r²SCAN gives Zr5Cd2B8Bi in P3m1 a net magnetic moment of 0.00 μB per atom.

r²SCAN gives κ-Hf9Re4B a shear modulus of 79 GPa and a Young's modulus of 207 GPa.

r²SCAN+rVV10 gives monoclinic NaTaTe2 in No. 11 a bulk modulus of 52 GPa.

r²SCAN gives monoclinic Mo36N19 in No. 12 a bulk modulus of 325 GPa.

r²SCAN gives the (100) face of cubic MgTaCoZn in No. 216 (non-spin-polarized) (remark: may be polar) a surface energy of 1.39 J/m².

r²SCAN gives the (100) face of tetragonal Pd2CuGa in No. 139 a surface energy of 1.55 J/m².

r²SCAN+rVV10 predicts that the (310) face of orthorhombic Mo2TeI2 in No. 63 has a surface energy of 0.26 J/m².

r²SCAN gives Ca2OTe in P4/nmm a shear modulus of 20 GPa and a Young's modulus of 54 GPa.

r²SCAN gives the (001) face of tetragonal LaPa3N4 in No. 129 a surface energy of 0.30 J/m².

HSE06 predicts that monoclinic InAlSe2 in No. 15 has a theoretical band gap of 1.88 eV.

HSE06 gives monoclinic Hg2ScIn3Sn2S12 in No. 12 a theoretical band gap of 1.62 eV.

r²SCAN gives monoclinic K4Cu2Te2S in No. 15 a density of 3.01 g/cm³ and a cohesive energy of 2.97 eV/atom.

r²SCAN gives hexagonal Mn2CoAs3 in No. 194 a shear modulus of 51 GPa and a Young's modulus of 130 GPa.

r²SCAN predicts that Pd4Pt4Sn in I4/mmm has a density of 15.80 g/cm³, an energy above competing phases of -3 meV/atom, a cohesive energy of 4.95 eV/atom and a states at Fermi level of 1.02 per eV per atom.

r²SCAN gives orthorhombic Ti12Si17As7 in No. 38 a bulk modulus of 134 GPa.

r²SCAN gives orthorhombic RbCa3Nb4O13 in No. 26 (non-spin-polarized) a formation energy of -3.07 eV per atom.

r²SCAN predicts that monoclinic Co2Ge3Te in No. 14 has a density of 7.40 g/cm³, an energy above competing phases of 101 meV/atom, a cohesive energy of 3.90 eV/atom and a states at Fermi level of 0.19 per eV per atom.

r²SCAN+U predicts that the (001) face of triclinic Cu13O7 in No. 2 has a work function of 6.07 eV.

r²SCAN+rVV10 gives tetragonal Sr2YSe3 in No. 139 a density of 5.02 g/cm³, an energy above competing phases of 56 meV/atom, a cohesive energy of 4.94 eV/atom and a states at Fermi level of 0.29 per eV per atom.

r²SCAN predicts that triclinic RbGaSi2S6 in No. 1 has a formation energy of -1.00 eV per atom.

r²SCAN, against HSE06's band edges predicts that interstitial Cl in MgSiO3 in Pbca has a defect's donor level, below the conduction-band bottom of 4.22 eV, a defect's deepest level, from the nearer band edge of 2.55 eV and a defect's acceptor level, above the valence-band top of 2.55 eV.

r²SCAN predicts that hexagonal Sc2GaTe in No. 194 has a volume of 23.2 Å³ per atom.

r²SCAN gives Ca6Sn2O in Fm-3m a formation energy of -1.23 eV per atom.

HSE06 predicts that KHTe2O6F2 in P-1 has a theoretical band gap of 4.55 eV.